Computed values

rMS-RPBEl predicts that Ti7GaN2 (space group Fm-3m) has a density of states N(E) averaged over approximately E_F ± 0.2 eV of 1.022 states/eV per atom.
HSE predicts that PbGe3SSe3 (space group Cm) has a volume per atom of 24.5 A^3/atom.